DFT results

## L21 Rh$_2$CuSn
HSEsol results
DOS within ~0.2 eV of E$_F$: 0.265 states/eV per atom
avg. Fermi velocity v$_F$: 8.139 10⁵ m/s

## HfPt5Al4 in P4/mmm
r2SCAN results
calculated density: 13.87 g/cm^3
mean NN distance: 2.656 angstrom
cell length a: 3.135 angstrom
unit cell dimension c: 15.37 angstrom
average Pt-site bond length (first coordination sphere): 2.833 angstrom

## La$_4$CuGa in P4/mmm
rev-vdW-DF2 results
remark: doubtful: it includes the strain energy of another functional's geometry
formation enthalpy: -0.22 eV atom⁻¹

## Mg$_4$BrClI$_6$ in Cm
rVV10 results
conduction-band effective mass: 0.28 m0

## NiSi2 in Fm-3m, +0.75% biaxial strain in the (110) plane
HSE06 results
DOS within ~0.2 eV of E$_F$: 0.239 states/eV per atom
avg. Fermi velocity v$_F$: 7.589 10⁵ m/s
energy relative to the unstrained structure: 1.129 meV/atom
mean in-plane stress σ$_∥$ (positive = tensile): 2.022 GPa

## RbCsMgBr3Cl in Imm2
r2SCAN+D3(BJ) results
remark: doubtful: it includes the strain energy of another functional's geometry
enthalpy of mixing ΔH$_{mix}$ from the I4mm end members RbCsMgCl$_4$ and RbCsMgBr$_4$: -9.206 meV/atom

## Sc$_2$AgZn in P4/mmm
r2SCAN results
calculated bandgap: 0.00 eV

## LaPtGe3 in I4mm
r2SCAN-L results
DOS within ~0.2 eV of E$_F$: 0.269 states/eV per atom

## RbKNa$_4$H$_6$ in C2/m
PBEsol results
conduction-band effective mass: 0.62 m0

## MnFeNiGa in F$\bar{4}$3m, at 2.5 GPa
MACE-MPA-0 (machine-learned potential) results
volume: 11.9 Å^3/atom

## CsInBiH in P3m1
PET-MAD-S 1.6 (machine-learned potential) results
lowest Γ-point phonon frequency excluding acoustic modes (imaginary reported as negative): 53.76 cm^-1

## CaBe$_2$P$_2$ in P$\bar{3}$m1
PBEsol results
formation enthalpy: -0.77 eV atom⁻¹

## La$_2$Ir$_2$Au in Immm
rev-vdW-DF2 results
DOS within ~0.2 eV of E$_F$: 0.688 states/eV per atom

## Cs2RbPF6 in Fm-3m
PBEsol results
remark: without LO-TO splitting
highest optical phonon frequency at Γ: 470 cm^-1

## Al4NP2Bi in P-4m2, on the lattice of Al4NP2Sb
BEEF-vdW results
calculated bandgap: 0.00 eV

## ordered Cd$_{0.6}$Hg$_{0.4}$S in R3m, -2% uniaxial strain along [0001]
CAM-B3LYP results
calculated bandgap: 3.62 eV

## Ti$_3$Mo$_2$Ge$_3$C$_8$ in P3m1, on the lattice of Ti3Mo2Si3C8
r2SCAN results
remark: without LO-TO splitting
highest optical phonon frequency at Γ: 772 cm^-1

## CaSn$_2$Se$_3$ in Immm, +0.75% shear strain between [001] and [010]
PBEsol results
remark: doubtful
total (electronic + ionic) dielectric constant: 95.2

## In3AlAsSb3 in P3m1
WC results
DOS within ~0.2 eV of E$_F$: 0.039 states/eV per atom

## In$_2$ZrF$_6$ in P$\bar{3}$m1, -2.4% biaxial strain in the (0001) plane
rVV10 results
energy relative to the unstrained structure: 2.938 meV/atom
mean in-plane stress σ$_∥$ (positive = tensile): -1.136 GPa

## antifluorite Be$_2$Si
HISS results
volume: 12.2 Å^3/atom

## Pd$_2$AgZn in Fm$\bar{3}$m
r2SCAN results
DOS within ~0.2 eV of E$_F$: 0.193 states/eV per atom
avg. Fermi velocity v$_F$: 9.509 10⁵ m/s
free-carrier plasma energy averaged over all directions: 5.902 eV
product of resistivity and electron mean free path, averaged over directions: 16.61 10⁻¹⁶ Ω m²

## Al$_2$TaNbO$_8$ in Immm
PBEsol results
polycrystalline transverse sound velocity: 4.455 km s⁻¹
Debye temperature from elastic wave velocities: 677.9 K

## Ag$_2$AsS$_3$ in Imm2, -1.5% biaxial strain in the (100) plane
PET-OMat-S (machine-learned potential) results
volume: 22.7 Å^3/atom

## Sc$_3$Pd$_2$Al$_3$Si in P$\bar{6}$2m
PBEsol results
volume: 17.2 Å^3/atom

## YSH in P6$_3$/mmc
PBEsol on HSE06 bands + spin-orbit coupling results
electron mobility averaged over all directions at 300 K: 202.9 cm² V⁻¹ s⁻¹
basal-plane component of the electron mobility tensor at 300 K: 237.4 cm² V⁻¹ s⁻¹
c-axis electron mobility μ$_n$ (300 K): 134.1 cm² V⁻¹ s⁻¹
μ$_h$ (300 K, directional average): 233.4 cm² V⁻¹ s⁻¹
basal-plane hole mobility at 300 K: 319.6 cm² V⁻¹ s⁻¹
hole drift mobility μ$_p$ (∥ c, T = 300 K): 61.09 cm² V⁻¹ s⁻¹

## K$_2$Mg$_2$PSb in P4mm
r2SCAN results
lowest Γ-point phonon frequency excluding acoustic modes (imaginary reported as negative): 87.13 cm^-1
Tr(κ$_L$)/3 at 300 K: 2.861 W/m·K
lattice contribution to the thermal conductivity normal to the c axis at 300 K: 3.610 W/m·K
lattice thermal conductivity κ$_L$ along c at 300 K: 1.361 W/m·K
direction-averaged lattice contribution to the thermal conductivity at 300 K with every element isotopically pure: 2.897 W/m·K

## Hf2CuGe in P4/mmm
LDA results
volume: 16.4 Å^3/atom

## NiAl2 in Pnnm, on the lattice of NiSi2
HSE06 results
calculated bandgap: 0.00 eV

## AlBN$_2$ in Pmn2$_1$
r2SCAN results
G$_{Hill}$: 174.9 GPa
isotropic Young's modulus in the Voigt–Reuss–Hill (VRH) scheme: 430.2 GPa
Poisson's ratio (Voigt–Reuss–Hill average): 0.230
Vickers hardness (empirical model): 26.41 GPa
longitudinal wave speed c$_L$ in a polycrystal: 12.10 km s⁻¹

## TaVIr$_2$O$_8$ in Immm, +1% biaxial strain in the (001) plane, other dimensions held
N12 results
net magnetic moment μ: 0.00 Bohr magnetons per atom

## Mg$_6$Te$_5$S in P31m
PBEsol results
mean high-frequency relative permittivity: 5.449
Tr(κ$_L$)/3 at 300 K: 4.852 W/m·K
lattice contribution to the thermal conductivity normal to the c axis at 300 K: 4.724 W/m·K
lattice thermal conductivity κ$_L$ along c at 300 K: 5.108 W/m·K
direction-averaged lattice contribution to the thermal conductivity at 300 K with every element isotopically pure: 4.985 W/m·K
orientationally averaged refractive index in the long-wavelength limit: 2.334